According to HSE06 (partly with r2SCAN force constants) + T-matrix and Boltzmann transport, Sn on C's site in 3C-SiC (F-43m) (charge +2, 2 unpaired electrons, no free-carrier scattering, 1e20 defects/cm³) (remark: the same calculation in r2SCAN missed its lab check on dopants that give free carriers; the defect's scattering is probably a little low; leaves out scattering by the defect's spin or reorientation; may not be converged in the phonon mesh; rough, as its electronic state depends on the k-points) has a κL (300 K, boundary MFP 20 nm) of 26.7 W m⁻¹ K⁻¹, a κL (300 K, boundary MFP 100 nm) of 51.6 W m⁻¹ K⁻¹ and a κL (300 K, boundary MFP 1000 nm) of 75.2 W m⁻¹ K⁻¹.